We ran DFT (r2SCAN) on TiNiPdGa (F-43m) and found that its nearest neighbours (Ni–Ga) is 2.61 Å, its nearest neighbours (Ti–Ni) is 2.61 Å and its nearest neighbours (Ti–Pd) is 2.61 Å.
We ran DFT (r2SCAN) on Pd5YP2 (Immm) and found that its nearest neighbours (Pd–P) is 2.27 Å and its nearest neighbours (Y–P) is 3.04 Å.
When NiCeNaF6 (P-31c) is calculated with r²SCAN+U, the nearest neighbours (Ni–F) is 2.01 Å, the nearest neighbours (Ce–F) is 2.32 Å and the nearest neighbours (Na–F) is 2.32 Å.
We ran DFT (r2SCAN) on Pt2MgScLa (I-4m2) and found that its nearest neighbours (Mg–Pt) is 2.71 Å, its nearest neighbours (Sc–Pt) is 2.71 Å and its nearest neighbours (La–Pt) is 3.29 Å.
We ran r²SCAN+rVV10 on Bi2Rh (P-1) and found that its nearest neighbours (Rh–Bi) is 2.71 Å.
We ran r²SCAN+rVV10 on Hg4PtCl2 (I4/mmm) and found that its nearest neighbours (Hg–Cl) is 2.46 Å and its nearest neighbours (Pt–Hg) is 2.57 Å.
We ran r²SCAN+rVV10 on MgSO4·11H2O (P-1) and found that its nearest neighbours (H–O) is 0.97 Å, its nearest neighbours (S–O) is 1.47 Å and its nearest neighbours (Mg–O) is 2.04 Å.
When HfCr2Tl3S6 (C2/m) is calculated with DFT (r2SCAN), the nearest neighbours (Cr–S) is 2.44 Å, the nearest neighbours (Hf–S) is 2.54 Å and the nearest neighbours (Tl–S) is 3.27 Å.